MoCr2Ge in Ama2 by DFT-r2SCAN => E_f 0.06 eV per atom
Pb4CdSe2Te3 in R3m by DFT-HSE06 (remark: doubtful: it includes the strain energy of another functional's geometry) => E_f -0.39 eV per atom
Ge3Sn3C4 in R3m by SevenNet-l3i5 (machine-learned potential) (remark: doubtful: it relaxed to a cell whose proportions differ from the given one's by over 8%) => E_f 0.93 eV per atom
TiSSe4O12 in P-1 by DFT-PBEsol => E_f -1.09 eV per atom